formula; symmetry; case; functional; result
cubic Co4 Fe1 Ta1; No. 216; -; PET-OMat-S (machine-learned potential); cell volume per atom 12.2 Å^3/atom
trigonal Hf1 S1 Te7 Zr3; No. 156; at 4.5 GPa; r2SCAN+rVV10; DOS near EF (about ±0.4 eV) 0.287 states/eV per atom